Calculations on O diffusing along a symmetric Σ5 (210)[001] tilt boundary in BCC molybdenum with RPBE (remark: the same calculation in r2SCAN missed its lab check) yield a segregation energy from the Mo lattice interior, most stable bulk site as reference (negative = stable segregation) of -2.52 eV.